Calculated properties

- nickel monoaluminide (space group No. 221), random distribution of Zr on the Al sublattice, 2.8 per 100 lattice sites, or 6% of the Al sites, atoms at rest, averaged over directions: PBEsol + Kubo-Greenwood ρ_res 25.3 μΩ·cm, ratio of residual resistivity ρ0 to defect content 8.9 μΩ cm per % of sites
- scandium trialuminide (space group No. 221), random distribution of Pd on the Al sublattice, 2.9 per 100 lattice sites, or 4% of the Al sites, atoms at rest, averaged over directions: r²SCAN + Kubo-Greenwood on PBEsol geometries ρ_res 30.5 μΩ·cm, ratio of residual resistivity ρ0 to defect content 11 μΩ cm per % of sites
- amorphous Ru65W35, melt-quenched, atoms at rest: r²SCAN + Kubo-Greenwood on PBEsol geometries (remark: this method missed its lab check on glasses; a learned potential made the glass) electrical resistivity in the T → 0 limit 117 μΩ·cm
- Ir (space group Fm-3m), randomly placed Rh atoms on Ir sites, 5.8 per 100 lattice sites, atoms at rest, averaged over directions: r²SCAN + Kubo-Greenwood on PBEsol geometries (remark: the extrapolation to zero broadening is over 20% unsure; spin-orbit coupling, which is left out, would probably raise it) ρ_res 0.98 μΩ·cm, ratio of residual resistivity ρ0 to defect content 0.17 μΩ cm per % of sites
- amorphous phase of Ru30Al45C25, melt-quenched, atoms at rest: PBEsol + Kubo-Greenwood (remark: the same calculation in r2SCAN missed its lab check on glasses; the true value may be far higher, owing to localization; some light atoms bonded to each other; not fully relaxed; a learned potential made the glass) electrical resistivity in the T → 0 limit 370 μΩ·cm
- rhodium monosilicide (space group No. 62), random distribution of interstitial oxygen, 12.0 per 100 lattice sites, atoms at rest, averaged over directions: r²SCAN + Kubo-Greenwood on PBEsol geometries (remark: not checked against measurements; the true value may be far higher, owing to localization; the host has few or slow carriers, so it may be off severalfold; a cell changed shape, which a film might not allow) ρ_res 320 μΩ·cm, ratio of residual resistivity ρ0 to defect content 27 μΩ cm per % of sites
- amorphous Ru65Zr35, melt-quenched, atoms at rest: r²SCAN + Kubo-Greenwood on PBEsol geometries (remark: this method missed its lab check on glasses; a learned potential made the glass) electrical resistivity in the T → 0 limit 136 μΩ·cm
- titanium disilicide (space group No. 70), random distribution of Ag on the Ti sublattice, 11.9 per 100 lattice sites, or 36% of the Ti sites, atoms at rest, averaged over directions: r²SCAN + Kubo-Greenwood on PBEsol geometries ρ_res 169 μΩ·cm, ratio of residual resistivity ρ0 to defect content 14 μΩ cm per % of sites